DFT (PBE) predicts that rhombohedral C$_2$CrMo (R$\bar{3}$m) has a total magnetic moment per atom of 0.42 μ_B/atom.
DFT (PBE) gives double perovskite Ba$_2$CaO$_6$Os (at 3 GPa) a total magnetic moment per atom of 0.19 μ_B/atom.
rSCAN gives tetragonal In$_2$MnSnTe$_4$ (I$\bar{4}$2m) (+1.6% (001) biaxial strain) a total magnetic moment per atom of 0.00 μ_B/atom.
SCAN gives cubic AgMnPbPt (P$\bar{4}$3m) a total magnetic moment per atom of 1.13 μ_B/atom.